First-principles data

- O_N at the 180° (11-20) domain wall in wurtzite GaN, the armchair inversion boundary, charge +1, one defect per 114 Å² of wall: PBEsol on r2SCAN+rVV10 geometries (remark: not checked against measurements; uncorrected for its images' field, which can attract the wall) binding energy to the wall (positive if they attract) 0.163 eV, size of its energy difference between the two domains 0.000 eV
- calcium and germanium co-doped zinc blende AlN, 4.17 at.% Ca and 4.17 at.% Ge on the cation sublattice, stress-free, one quasi-random Al44Ca2Ge2N48 cell: HSE06 on r2SCAN+rVV10 geometries (remark: not checked against measurements) energy relative to the wurtzite phase 66.4 meV per formula unit
- amorphous 5:1:3 indium-gallium-zinc oxide, O atom (neighbours Ga at 1.92 Å (which has 4 O), Zn at 2.04 Å (4 O), Zn at 2.16 Å (5 O), In at 2.25 Å (5 O); 2.76 Å from the defect) at an O vacancy holding one H (charge +1; as H on metal; the missing O was bonded to 2 In and 2 Zn; nearest metals Zn at 1.8 Å, In at 2.2 Å, In at 2.2 Å, Zn at 2.9 Å and Zn at 3.5 Å): DFT (r2SCAN) (remark: such values missed their lab check; a learned potential made the glass) quadrupole coupling C_Q of ¹⁷O 2.63 MHz, field-gradient asymmetry η 0.46
- a free-standing (100) film of 3 cation layers cut from α-PbO2-type (Pbcn) SnO2, indexed on a 4.7 × 5.7 × 5.2 Å cell, bare: one-shot HSE06 on r2SCAN+rVV10 orbitals and geometries (remark: not checked against measurements; the k-mesh can miss a band edge) electron affinity (from the bulk band edge, mean of both faces) 6.63 eV
- reaction Rh(C2H4)2Cp(g) + 49/6 O3(g) → Rh(s) + 9 CO2(g) + 13/2 H2O(g): rev-vdW-DF2 (remark: this method missed its lab check, putting depositions too far uphill) electronic reaction energy -62.69 eV, reaction free energy with each gas at 1 bar (200 °C) -66.39 eV, reaction free energy with each gas at 1 bar (300 °C) -67.25 eV, reaction free energy with each gas at 1 bar (400 °C) -68.09 eV
- hexagonal germanium dioxide, Mg-on-Ge substitution (MgGe), net spin 0 μB at charge 0 and 1 μB at charge -1, in a metastable form at charge -1: DD-r2SCAN (remark: it has rearranged away from the named sites; one vibration describes it poorly; from an extrapolated curve; such values missed their lab check) Huang Rhys factor (charge -1, from the geometry of charge 0) 80
- polar Pca2₁ Hf0.25Zr0.75O2 containing Ga on 6.25% of cation sites together with compensating O-site vacancies on 1.56% of O sites, stress-free, one quasi-random Zr23Hf7Ga2O63 cell: DFT-PBEsol mean static permittivity (at fixed strain) 27.9, static permittivity along the long axis a (at fixed strain) 22.1, static permittivity along b (at fixed strain) 28.4, static permittivity along the polar axis c (at fixed strain) 33.2
- isolated slab with 6 metal-atom layers built from bulk P21/c ZrO2 in the (-111) orientation, 2×1 cell, bare, doped with 1 Si for Zr per 89 Å² cell, dopants in the outermost cation layer: r2SCAN+rVV10 (remark: not checked against measurements) mean change on doping in the bond vectors of cation layer 1 (counted from the face near the dopants) 0.40 Å, mean change on doping in the bond vectors of cation layer 2 (counted from the face near the dopants) 0.10 Å, mean change on doping in the bond vectors of cation layer 3 (counted from the face near the dopants) 0.05 Å, mean change on doping in the bond vectors of cation layer 4 (counted from the face near the dopants) 0.02 Å, mean change on doping in the bond vectors of cation layer 5 (counted from the face near the dopants) 0.01 Å, mean change on doping in the bond vectors of cation layer 6 (counted from the face near the dopants) 0.01 Å
- fluorinated ZnO(10-10) surface of wurtzite, 11.9 F per nm², O atom (bonded to H and C; donating an H bond to O) of intact adsorbed acetylacetone (enol), coverage 0.75 per nm²: HSE06 ΔSCF on r2SCAN+rVV10 geometries (remark: its lab check passed, but had no case like this; the surface is metastable, as it has a lower form; at best metastable, as a reacted form is lower; a bond of the surface opens) core-level O 1s binding energy (from the vacuum level of the adsorbate-free surface, calibrated to one measured line) 540.21 eV, core-level O 1s binding-energy shift (relative to the substrate's own line) 2.96 eV
- amorphous 1:3:6 indium-gallium-zinc oxide, Ga atom (bonded to 4 O; 3.58 Å from the defect) at an O vacancy holding one H (charge -1; as H on metal; the missing O was bonded to 4 Zn; nearest metals Zn at 1.6 Å, Zn at 1.8 Å, Zn at 1.8 Å, Zn at 2.3 Å and Zn at 3.1 Å): LAK on r2SCAN geometries (remark: such values missed their lab check; a learned potential made the glass; metals trap two of the electrons, and in HSE06 such forms are almost never as stable as charge +1) quadrupole coupling C_Q of ⁷¹Ga 16.3 MHz
- NH2-terminated α-cristobalite SiO2(101) (4.9 NH2/nm²), band of the rock of NH2 bonded to Hf and Si (one mode per cell) at the reacting site after the step N-H* + Hf(NEtMe)4 → N-Hf(NEtMe)3* + HNEtMe, 1.6 nm² cell: DFT-PBEsol (remark: not checked against measurements; one of several forms of this termination; the product may have lower forms; less sure, as it couples to atoms that were held) infrared intensity (per cell, field normal to the surface) 9.0 km/mol
- cubic ruthenium monosilicide [Pm-3m, cubic], in shear on (110) along [001], other stresses relaxed: DFT (r2SCAN) (remark: past the first instability in r2SCAN) shortest Ru-Si distance (among the unstrained crystal's neighbours, at the highest stress) 2.39 Å, longest Ru-Si distance (among the unstrained crystal's neighbours, at the highest stress) 3.02 Å, shortest Ru-Ru distance (among the unstrained crystal's neighbours, at the highest stress) 2.97 Å, longest Ru-Ru distance (among the unstrained crystal's neighbours, at the highest stress) 3.03 Å, shortest Si-Si distance (among the unstrained crystal's neighbours, at the highest stress) 2.97 Å, longest Si-Si distance (among the unstrained crystal's neighbours, at the highest stress) 3.03 Å